Simulation summary

crystal  symmetry  system  theory  remark  result  experiment
Chevrel phase Mo6CaS8  -  -  PBEsol  doubtful  electronic density of states near the Fermi level (within about 0.4 eV) 0.454 states/eV per atom  -
Pt10AuAlP2  Pmmm  +2.25% biaxial strain in the (001) plane, other dimensions held  AM05  doubtful  electronic density of states near the Fermi level (within about 0.4 eV) 0.471 states/eV per atom  -
TaVSi4  P2  -  PBE  -  electronic density of states near the Fermi level (within about 0.4 eV) 0.376 states/eV per atom  -
Ag5Pb2O6  #162  -  r2SCAN  -  electronic density of states near the Fermi level (within about 0.4 eV) 0.097 states/eV per atom  -
La2IrIn8  #123  (001) plane strained biaxially by +3.6%, remaining dimensions unchanged  optB88-vdW  -  electronic density of states near the Fermi level (within about 0.4 eV) 0.499 states/eV per atom; energy difference ΔE with respect to the unstrained lattice 27.91 meV atom⁻¹; mean in-plane normal stress in the tension-positive convention 4.294 GPa  -
klockmannite copper(II) selenide  -  -  PBE+D3(BJ)  -  electronic density of states near the Fermi level (within about 0.4 eV) 0.332 states/eV per atom  -
silicon (Si)  #221  under an applied pressure of 10 GPa  LDA  -  electronic density of states near the Fermi level (within about 0.4 eV) 0.411 states/eV per atom  -
MnPd  #221  -  LDA (VWN)  -  electronic density of states near the Fermi level (within about 0.4 eV) 0.629 states/eV per atom; max. atomic spin moment ms 3.564 Bohr magnetons  MnPd (CuAuI type, P4/mmm): ordered moment = 4.4 μB (for Mn, 298 K, neutron diffraction)
SbBN2  #8  under an applied pressure of 12 GPa  rev-vdW-DF2  -  electronic density of states near the Fermi level (within about 0.4 eV) 0.189 states/eV per atom  -
FePt3Pd2  #47  constrained to the FePt3Ni2 lattice  PBE  doubtful: the average over energy may be far from the value at the Fermi level itself, and can even change the other way  electronic density of states near the Fermi level (within about 0.4 eV) 1.103 states/eV per atom; spin polarization near the Fermi level -8.41 %  -
Ga5AlN5P  #156  ε_biax = +4.5% in the (0001) plane  WC  -  electronic density of states near the Fermi level (within about 0.4 eV) 0.041 states/eV per atom  -
Ti4V3N7  #12  +1% strain applied along the [100] axis  r2SCAN  -  electronic density of states near the Fermi level (within about 0.4 eV) 0.463 states/eV per atom; energy difference ΔE with respect to the unstrained lattice 1.237 meV atom⁻¹; uniaxial normal stress (compression negative) 4.124 GPa  -
Nb2TiVSe8  #12  ε_biax = +0.75% in the (001) plane  r2SCAN  -  electronic density of states near the Fermi level (within about 0.4 eV) 0.440 states/eV per atom; spin polarization near the Fermi level 54.42 %; max. atomic spin moment ms 1.847 Bohr magnetons  -
AlB6N6Sb  #42  -  GFN1-xTB (tight binding)  -  electronic density of states near the Fermi level (within about 0.4 eV) 0.083 states/eV per atom  -
TaNb3O8  #47  ε_biax = +1% in the (010) plane  WC  -  electronic density of states near the Fermi level (within about 0.4 eV) 0.486 states/eV per atom  -
Ni2SnBi  #187  under an applied pressure of 8 GPa  PBEsol  -  electronic density of states near the Fermi level (within about 0.4 eV) 0.501 states/eV per atom  -
Cu3PS4  Pc  -  r2SCAN  -  electronic density of states near the Fermi level (within about 0.4 eV) 0.464 states/eV per atom  -
CuSn2ZnO4  #129  constrained to the CdSn2ZnO4 lattice  optB86b-vdW  doubtful  electronic density of states near the Fermi level (within about 0.4 eV) 0.230 states/eV per atom; spin polarization near the Fermi level -8.57 %; max. atomic spin moment ms 0.174 Bohr magnetons  -
FeSbS4  Cm  -  LDA  -  electronic density of states near the Fermi level (within about 0.4 eV) 0.780 states/eV per atom; max. atomic spin moment ms 1.641 Bohr magnetons  -
Nb7Co6 mu phase  -  +0.5% strain applied along the [0001] axis  PBE  -  electronic density of states near the Fermi level (within about 0.4 eV) 1.066 states/eV per atom  -
TiNb2TaO8  #6  ε_biax = -1.6% in the (010) plane  r2SCAN  -  electronic density of states near the Fermi level (within about 0.4 eV) 0.518 states/eV per atom; energy difference ΔE with respect to the unstrained lattice 7.451 meV atom⁻¹; mean in-plane normal stress in the tension-positive convention -5.820 GPa  -
hexagonal pentaniobium trisilicide  -  -  r2SCAN  doubtful: the average over energy may be far from the value at the Fermi level itself, and can even change the other way  electronic density of states near the Fermi level (within about 0.4 eV) 0.640 states/eV per atom  -
MoNbN2  #156  under an applied pressure of 10 GPa  LDA  -  electronic density of states near the Fermi level (within about 0.4 eV) 0.573 states/eV per atom  -
Mg2Ni  #180  under an applied pressure of 20 GPa  WC  -  electronic density of states near the Fermi level (within about 0.4 eV) 0.423 states/eV per atom  -